Calculated properties

Q: What does transition-state theory on r2SCAN+rVV10 give for the reaction Ge-Ge + NH3 → Ge-NH2 + H-Ge of one molecule with one Ge-Ge bond in amorphous GeSe (at one 2.6 Å bond picked as typical, with the attacked Ge bonded to 3 Se and 1 Ge, and the leaving Ge to 2 Se and 1 Ge at angles of 94° and 103° to the bond) (remark: not checked against measurements; a learned potential made the glass; other bonds change too; may be several orders of magnitude too high; includes the molecule's move from another atom, where it may react more easily; the attacked bond doesn't fully break; no tunnelling or back reaction)?
A: The log10 of the rate constant in s⁻¹ (once the molecule is beside the bond, 25 °C) is -16.5.

Task: estimate the rev-vdW-DF2 + harmonic transition-state theory result for inward diffusion of Cl at the Mo/Si-terminated tetragonal MoSi2(110) surface (1.9 Cl atoms/nm², from its most stable site on the surface to that 2.15 to 4.3 Å deep) (remark: not checked against measurements; a lower route may have been missed; the saddle leads to a state with a displaced host atom).
Answer: log10 of the rate constant in s⁻¹ (200 °C) -89.4, log10 of the rate constant in s⁻¹ (300 °C) -71.8 and log10 of the rate constant in s⁻¹ (400 °C) -59.5

Q: What does transition-state theory on r2SCAN+rVV10 give for the reaction As-Se + NH3 → As-NH2 + H-Se of one molecule with one As-Se bond in As2Se3 (amorphous) (scission of a representative 2.42 Å bond, with 3 Se around the attacked arsenic and 2 As subtending 100° at the leaving selenium) (remark: not checked against measurements; a learned potential made the glass; may be several orders of magnitude too high; no tunnelling or back reaction)?
A: The log10 of the rate constant in s⁻¹ (once the molecule is beside the bond, 25 °C) is -4.9 and the log10 of the rate per bond in s⁻¹ (in equilibrium with the gas at 1 bar, 25 °C) is -18.2.

Q: What does BEEF-vdW + harmonic transition-state theory on rescaled rev-vdW-DF2 geometries and vibrations give for outward diffusion of B at the Ni-terminated δ-Ni2Si(100) surface (axes b < a < c, 1.9 B atoms/nm², from its most stable site up to 2.15 Å deep to that on the surface) (remark: not checked against measurements)?
A: The log10 of the rate constant in s⁻¹ (200 °C) is -0.5, the log10 of the rate constant in s⁻¹ (300 °C) is 1.8 and the log10 of the rate constant in s⁻¹ (400 °C) is 3.4.

Task: estimate the transition-state theory on ωB97M(2)//PBE0-D3(BJ) with Lindemann falloff result for the gas-phase reaction CH2CHNCCH2 → CH2CNH + C2H2 (remark: the same calculation in ωB97M-V missed its lab check on main-group rates).
Answer: log10 of the rate constant in s⁻¹ (300 °C, in 100 Pa of N2) -18.9

Q: What does BEEF-vdW + harmonic transition-state theory on rescaled rev-vdW-DF2 geometries and vibrations give for outward O diffusion at NiAl(100) (Al-terminated) (1.5 O nm⁻², initial state: lowest-energy site 2.15–4.3 Å deep, final state: lowest-energy site ≤ 2.15 Å deep) (remark: not checked against measurements)?
A: The log10 of the rate constant in s⁻¹ (200 °C) is 12.5, the log10 of the rate constant in s⁻¹ (300 °C) is 12.6 and the log10 of the rate constant in s⁻¹ (400 °C) is 12.7.

Q: What does RPBE + harmonic transition-state theory on rescaled rev-vdW-DF2 geometries and vibrations give for outward diffusion of B at the TiN(100) surface (initial state: most stable subsurface site down to 2.15 Å, final state: most stable surface site, 1.4 B atoms nm⁻²) (remark: not checked against measurements; magnetic, but relaxed without spin; the highest saddle may be that of a move along the surface; the saddle leads to a state with a displaced host atom)?
A: The log10 of the rate constant in s⁻¹ (200 °C) is 10.2, the log10 of the rate constant in s⁻¹ (300 °C) is 10.7 and the log10 of the rate constant in s⁻¹ (400 °C) is 11.1.

Q: What does transition-state theory on r2SCAN+rVV10 give for the reaction Nb-O + NH3 → Nb-NH2 + H-O of one molecule with one Nb-O bond in Nb2O5 (amorphous) (scission of a representative 2 Å bond, with 6 O around the attacked niobium and 2 Nb subtending 148° at the leaving oxygen) (remark: not checked against measurements; a learned potential made the glass; other bonds change too; may be several orders of magnitude too high; the search is unsure in glasses with a metal; includes the molecule's move from another atom, where it may react more easily; the attacked bond doesn't fully break; no tunnelling or back reaction)?
A: The log10 of the rate constant in s⁻¹ (once the molecule is beside the bond, 25 °C) is -25.5.

Q: What does rev-vdW-DF2 + harmonic transition-state theory give for outward diffusion of carbon at the ε-TaN(10-11) surface with N termination (initial state: most stable subsurface site down to 2.15 Å, final state: most stable surface site, 1.2 C atoms nm⁻²) (remark: not checked against measurements; a host atom moved far off its site; metastable, as a structure with a displaced host atom lies lower; rough, as the saddle is mainly a motion of other atoms)?
A: The log10 of the rate constant in s⁻¹ (200 °C) is 0.9, the log10 of the rate constant in s⁻¹ (300 °C) is 3.0 and the log10 of the rate constant in s⁻¹ (400 °C) is 4.5.

Q: What does BEEF-vdW + harmonic transition-state theory on rescaled rev-vdW-DF2 geometries and vibrations give for outward C diffusion at ScSi(010) (Sc-terminated) (axes c < a < b, 1.7 C atoms/nm², from its most stable site 2.15 to 4.3 Å deep to that up to 2.15 Å deep) (remark: not checked against measurements; run without spin, though it may be magnetic)?
A: The log10 of the rate constant in s⁻¹ (200 °C) is -3.4, the log10 of the rate constant in s⁻¹ (300 °C) is -0.6 and the log10 of the rate constant in s⁻¹ (400 °C) is 1.4.

Q: What does BEEF-vdW + harmonic transition-state theory on rescaled rev-vdW-DF2 geometries and vibrations give for inward hopping of N at the Si termination of NbSi2(10-12) (N coverage 1.0 × 10¹⁴ cm⁻², on-surface → subsurface (to 2.15 Å depth), lowest-energy site for each) (remark: not checked against measurements)?
A: The log10 of the rate constant in s⁻¹ (200 °C) is -6.9, the log10 of the rate constant in s⁻¹ (300 °C) is -3.4 and the log10 of the rate constant in s⁻¹ (400 °C) is -1.0.

Task: estimate the RPBE + harmonic transition-state theory on rescaled rev-vdW-DF2 geometries and vibrations result for bulkward diffusion of N at Co(0001) (ferromagnetic) (adsorbed nitrogen at 4.2 atoms per nm² (2 per cell), only the most loosely bound atom below the surface, moving from its most favorable site at most 2.15 Å deep to the most favorable one between 2.15 and 4.3 Å deep) (remark: not checked against measurements).
Answer: log10 of the rate constant in s⁻¹ (200 °C) -1.3, log10 of the rate constant in s⁻¹ (300 °C) 1.2 and log10 of the rate constant in s⁻¹ (400 °C) 2.9

Q: What does transition-state theory on r2SCAN+rVV10 give for the reaction Ti-O + CH3OH → Ti-OCH3 + H-O of one molecule with one Ti-O bond in TiO2 (amorphous) (for one 1.93 Å Ti–O bond selected for low product energy, attacked Ti coordinated by 5 O, leaving O by 2 Ti, Ti–O–Ti angle 155°) (remark: not checked against measurements; a learned potential made the glass; other bonds change too; may be several orders of magnitude too high; the search is unsure in glasses with a metal; the attacked bond doesn't fully break; no tunnelling or back reaction)?
A: The log10 of the rate constant in s⁻¹ (once the molecule is beside the bond, 25 °C) is -7.9.

Q: What does transition-state theory on r2SCAN+rVV10 give for the reaction Sn-O + H2 → Sn-H + H-O of one molecule with one Sn-O bond in ZnSnO3 (amorphous) (attack on the Sn of one SnO5 unit, at a 1.96 Å bond selected for a low-lying product, leaving O shared by 1 Sn and 2 Zn at 110° and 112° to that bond) (remark: not checked against measurements; a learned potential made the glass; other bonds change too; may be several orders of magnitude too high; the search is unsure in glasses with a metal; reducing the cations instead may be far more favourable; the attacked bond doesn't fully break; no tunnelling or back reaction)?
A: The log10 of the rate constant in s⁻¹ (once the molecule is beside the bond, 25 °C) is -2.8 and the log10 of the rate per bond in s⁻¹ (in equilibrium with the gas at 1 bar, 25 °C) is -21.0.

Task: estimate the transition-state theory on r2SCAN+rVV10 result for the reaction Si-N + H2 → Si-H + H-N of one molecule with one Si-N bond in Hf2Si2O5N2 (amorphous) (at one 1.74 Å bond picked as typical, with the attacked Si bonded to 1 O and 3 N, and the leaving N to 2 Si and 1 Hf at angles of 91° and 138° to the bond) (remark: not checked against measurements; a learned potential made the glass; other bonds change too; may be several orders of magnitude too high; the search is unsure in glasses with a metal; the attacked bond doesn't fully break; no tunnelling or back reaction).
Answer: log10 of the rate constant in s⁻¹ (once the molecule is beside the bond, 25 °C) -35.8 and log10 of the rate per bond in s⁻¹ (in equilibrium with the gas at 1 bar, 25 °C) -38.7

Task: estimate the RPBE + harmonic transition-state theory on rescaled rev-vdW-DF2 geometries and vibrations result for inward N diffusion at Mo(100) (N coverage 1.3 × 10¹⁴ cm⁻², on-surface → subsurface (to 2.15 Å depth), lowest-energy site for each) (remark: the same calculation in rev-vdW-DF2 missed its lab check; run without spin, though it may be magnetic).
Answer: log10 of the rate constant in s⁻¹ (200 °C) -28.4, log10 of the rate constant in s⁻¹ (300 °C) -21.3 and log10 of the rate constant in s⁻¹ (400 °C) -16.2

Q: What does BEEF-vdW + harmonic transition-state theory on rescaled rev-vdW-DF2 geometries and vibrations give for outward F diffusion at IrSi(011) (Si-terminated) (b < a < c, 1.3 F/nm², deeper (2.15–4.3 Å) to shallower (≤ 2.15 Å) most stable site) (remark: not checked against measurements; a whole plane shifted sideways, so it may depend on the slab's size)?
A: The log10 of the rate constant in s⁻¹ (200 °C) is 8.1, the log10 of the rate constant in s⁻¹ (300 °C) is 8.9 and the log10 of the rate constant in s⁻¹ (400 °C) is 9.5.

Task: estimate the transition-state theory on r2SCAN+rVV10 result for the reaction Si-C + CH3OH → Si-OCH3 + H-C of one molecule with one Si-C bond in amorphous SiBCN containing 8 atomic percent hydrogen (modeled as Si28B24N54C8H10) (for one representative 1.9 Å Si–C bond, attacked Si coordinated by 3 N and 1 C, leaving C by 2 B and 2 Si, at 99°, 107° and 119° to the breaking bond) (remark: not checked against measurements; the glass is a bond-switching model; other bonds change too; this glass's gap and easiest reactions may be those of defects; may be several orders of magnitude too high; the highest of 2 saddles; includes the molecule's move from another atom, where it may react more easily; no tunnelling or back reaction).
Answer: log10 of the rate constant in s⁻¹ (once the molecule is beside the bond, 25 °C) -108.9

Q: What does RPBE + harmonic transition-state theory on rescaled rev-vdW-DF2 geometries and vibrations give for inward diffusion of F at the Al-terminated γ-TiAl(110) surface (indices of the four-atom cell, the most weakly bound atom of an adsorbed layer of 10.2 F atoms/nm² (7 per cell), with the others left on the surface, from its most stable site on the surface to that up to 2.15 Å deep) (remark: not checked against measurements; a lower route may have been missed; rough, as the saddle is mainly a motion of other atoms)?
A: The log10 of the rate constant in s⁻¹ (200 °C) is -14.7, the log10 of the rate constant in s⁻¹ (300 °C) is -9.9 and the log10 of the rate constant in s⁻¹ (400 °C) is -6.6.

Task: estimate the RPBE + harmonic transition-state theory on rescaled rev-vdW-DF2 geometries and vibrations result for outward diffusion of F at the Al-terminated Al3Ti(110) surface (the most weakly bound atom of an adsorbed layer of 5.7 F atoms/nm² (4 per cell), with the others left on the surface, from its most stable site up to 2.15 Å deep to that on the surface) (remark: not checked against measurements; a lower route may have been missed).
Answer: log10 of the rate constant in s⁻¹ (200 °C) 0.3, log10 of the rate constant in s⁻¹ (300 °C) 2.4 and log10 of the rate constant in s⁻¹ (400 °C) 4.0

Q: What does rev-vdW-DF2 + harmonic transition-state theory give for inward hopping of H at the Si termination of Mo3Si(110) (depth window 0–2.15 Å → 2.15–4.3 Å for the most weakly bound of 10.3 H nm⁻² (7/cell), between the most stable sites of each window, other adatoms on the surface, no tunneling) (remark: not checked against measurements)?
A: The log10 of the rate constant in s⁻¹ (200 °C) is 4.8, the log10 of the rate constant in s⁻¹ (300 °C) is 6.3 and the log10 of the rate constant in s⁻¹ (400 °C) is 7.3.

Q: What does transition-state theory on r2SCAN+rVV10 give for the reaction Si-O + CH3OH → Si-OCH3 + H-O of one molecule with one Si-O bond in low-k organosilicate glass (SiCOH) with a 1:3 CH3:Si ratio (Si30C10O55H30 supercell) (scission of a representative 1.62 Å bond, with 4 O around the attacked silicon and 2 Si subtending 136° at the leaving oxygen) (remark: not checked against measurements; the glass is a bond-switching model; may be several orders of magnitude too high; the highest of 2 saddles; no tunnelling or back reaction)?
A: The log10 of the rate constant in s⁻¹ (once the molecule is beside the bond, 25 °C) is -12.0 and the log10 of the rate per bond in s⁻¹ (in equilibrium with the gas at 1 bar, 25 °C) is -21.2.

Task: estimate the BEEF-vdW + harmonic transition-state theory on rescaled rev-vdW-DF2 geometries and vibrations result for outward N diffusion at Al3Ta(110) (Al-terminated) (N_sub → N_ads between lowest-energy sites, starting depth ≤ 2.15 Å, weakest-bound of 3 adatoms per cell (4.3 nm⁻²), the rest coadsorbed) (remark: not checked against measurements).
Answer: log10 of the rate constant in s⁻¹ (200 °C) 2.4, log10 of the rate constant in s⁻¹ (300 °C) 4.3 and log10 of the rate constant in s⁻¹ (400 °C) 5.6

Task: estimate the transition-state theory on r2SCAN+rVV10 result for the reaction Si-O + HCl → Si-Cl + H-O of one molecule with one Si-O bond in borosilicate glass with four B to 15 Si (modelled as Si30B8O72) (at one 1.62 Å bond picked for a low transition state, with the attacked Si bonded to 4 O, and the leaving O to 1 B and 1 Si at an angle of 136° to the bond) (remark: not checked against measurements; the glass is a bond-switching model; may be several orders of magnitude too high; rough, as the saddle's unstable mode wasn't resolved; no tunnelling or back reaction).
Answer: log10 of the rate constant in s⁻¹ (once the molecule is beside the bond, 25 °C) -8.0 and log10 of the rate per bond in s⁻¹ (in equilibrium with the gas at 1 bar, 25 °C) -9.7